formula; space group; system; theory; result; expt.
orthorhombic Ga5P2Bi3; Imm2; Si_Ga defect (next to 4 Bi), with 10% silicon; DFT (PBE); "unit-cell parameter a 4.298 Å; unit-cell parameter b 21.63 Å; cell parameter along the c axis 6.012 Å; ⟨d⟩ from the doped site to its 4 NNs 2.706 Å; ΔV_atom/V_atom 0.529 %"; -
trigonal Ge7Sn; P3m1; P_Ge defect (site 6 of 7), site fraction 1/28; DFT-LDA; "unit-cell parameter a 4.058 Å; cell parameter along the c axis 13.22 Å; ⟨d⟩ from the doped site to its 4 NNs 2.433 Å; ΔV_atom/V_atom -0.293 %"; -
K3TaO8; I-42m; -; DFT (PBEsol); "unit-cell parameter a 6.775 Å; cell parameter along the c axis 7.774 Å"; a = 6.79, c = 7.9 Å (K3CrO8 type)
orthorhombic Ni9PtFe2; Cmmm; -; DFT (PBEsol); "unit-cell parameter a 5.003 Å; unit-cell parameter b 15.00 Å; cell parameter along the c axis 3.508 Å"; -
GaAs (gallium arsenide); -; Te_As defect, site fraction 1/16; DFT (PBE); "unit-cell parameter a 5.821 Å; ⟨d⟩ from the doped site to its 4 NNs 2.737 Å; ΔV_atom/V_atom 2.826 %"; -
In2GaAl2As5; Cm; -; DFT (PBEsol); "unit-cell parameter a 13.68 Å; unit-cell parameter b 4.126 Å; cell parameter along the c axis 10.12 Å; D_calc 4.864 g/cm3; average nearest-neighbor distance 2.490 Å; lattice parameter β (conventional cell) 119.5 degrees"; -
orthorhombic NiFeB2; Amm2; -; DFT (PBEsol); "unit-cell parameter a 2.991 Å; unit-cell parameter b 2.855 Å; cell parameter along the c axis 7.272 Å"; -
trigonal Mo2SSe2Te; P3m1; Sb_Te defect, +1.6% biaxial strain in the (0001) plane, 1/4 doping; PBE+D3(BJ); "unit-cell parameter a 3.349 Å; cell parameter along the c axis 12.68 Å; ⟨d⟩ from the doped site to its 3 NNs 2.778 Å; ΔV_atom/V_atom -0.312 %"; -
trigonal AlInY4N6; P3m1; -; DFT (PBEsol); "unit-cell parameter a 3.353 Å; cell parameter along the c axis 16.03 Å"; -
hexagonal Ge5Si; P63mc; -; DFT (PBE); "unit-cell parameter a 4.026 Å; cell parameter along the c axis 19.92 Å"; -
β-Si3N4; P63/m; Al substituting for Si, 16.7% Al; DFT (PBEsol); "unit-cell parameter a 7.731 Å; cell parameter along the c axis 2.934 Å; ⟨d⟩ from the doped site to its 4 NNs 1.826 Å; ΔV_atom/V_atom 3.375 %"; -
Cd2PCl; R3m; Se substituting for Cl, under +2.4% of biaxial strain in the (0001) plane (on the ordered crystal's own axes), 1 in 7; DFT (PBEsol); "unit-cell parameter a 4.392 Å; ⟨d⟩ from the doped site to its 4 NNs 2.665 Å"; -
rhombohedral GaBNSb; R3m; -; DFT (PBEsol); "unit-cell parameter a 3.465 Å; cell parameter along the c axis 17.35 Å; D_calc 5.972 g/cm3; average nearest-neighbor distance 1.849 Å; minimum interatomic distance 1.538 Å"; -
WMoAl10; P312; Sn substituting for Al (site 3 of 5), 1 in 30; DFT-LDA; "unit-cell parameter a 4.876 Å; cell parameter along the c axis 8.795 Å; ⟨d⟩ from the doped site to its 12 NNs 2.823 Å; ΔV_atom/V_atom 1.349 %"; -
Y2Sc2Si2O9F; P1; close pair; DFT (PBEsol); "unit-cell parameter a 6.434 Å; unit-cell parameter b 7.782 Å; cell parameter along the c axis 9.371 Å; closest separation of the F atom pair 2.593 Å"; -
monoclinic BiSbTe3; P2/m; -; PBE+D3(BJ); "unit-cell parameter a 7.489 Å; unit-cell parameter b 4.313 Å; cell parameter along the c axis 10.43 Å; D_calc 7.232 g/cm3; average nearest-neighbor distance 3.042 Å; lattice parameter β (conventional cell) 103.5 degrees"; -
tetragonal Si3CGe2; I-4m2; Al_Si defect (next to 4 Ge), with 6.67% aluminum; DFT (PBEsol); "unit-cell parameter a 3.604 Å; cell parameter along the c axis 15.89 Å; ⟨d⟩ from the doped site to its 4 NNs 2.373 Å; ΔV_atom/V_atom 0.528 %"; -
MgB2TiO6; R-3; In substituting for Mg, 1 in 4; DFT (PBE); "unit-cell parameter a 4.712 Å; cell parameter along the c axis 14.93 Å; ⟨d⟩ from the doped site to its 6 NNs 2.196 Å; ΔV_atom/V_atom 2.367 %"; -
monoclinic Cs2S3 (dicesium trisulfide); Cc; -; DFT (PBEsol); "unit-cell parameter a 7.568 Å; unit-cell parameter b 11.00 Å; cell parameter along the c axis 7.959 Å"; -
trigonal Ga4Te3Se; P3m1; Cd_Ga defect (site 3 of 4), with 25% cadmium; r²SCAN+D3(BJ); "unit-cell parameter a 4.012 Å; cell parameter along the c axis 16.76 Å; ⟨d⟩ from the doped site to its 4 NNs 2.752 Å; ΔV_atom/V_atom 0.987 %"; -
alpha-alumina; -; H_O defect, site fraction 1/24; DFT (PBE); "unit-cell parameter a 4.802 Å; cell parameter along the c axis 13.27 Å; ⟨d⟩ from the doped site to its 4 NNs 1.993 Å; ΔV_atom/V_atom 1.019 %"; -
tetragonal ZrNbBa2O6; P4/mmm; -; DFT (PBEsol); "unit-cell parameter a 4.135 Å; cell parameter along the c axis 8.282 Å"; -
trigonal Ti2Se3Te; P3m1; As_Se defect (site 3 of 3), site fraction 1/12; rev-vdW-DF2; "unit-cell parameter a 3.574 Å; cell parameter along the c axis 12.76 Å; ⟨d⟩ from the doped site to its 3 NNs 2.523 Å; ΔV_atom/V_atom 1.284 %"; -
Se; P3121; -; PBE+D3(BJ); "unit-cell parameter a 4.048 Å; cell parameter along the c axis 5.130 Å"; a = 4.366, c = 4.954 Å (gray hexagonal)